trigonal MgCu3In2 in #164 by HSE06 (remark: doubtful: it includes the strain energy of another functional's geometry) => E_f -0.1 eV/atom
Cs2YSbTe4 in P2/m by r2SCAN => atomic volume 40 Å³ per atom
tetragonal SrZn2GaGe in #107 by PET-OMAD-S (machine-learned potential) => C44 43.74 GPa, Poisson's ratio (Hill) 0.235, polycrystalline longitudinal sound velocity 4.210 km s⁻¹, transverse wave speed c_T in a polycrystalline solid 2.477 km s⁻¹, elastic Debye temperature θ_D 303.4 K
rhombohedral CsRbSn2O3 in #166, at 3 gigapascals by GW (G₀W₀@HSE06) => calculated direct gap E_g,dir 2.063 eV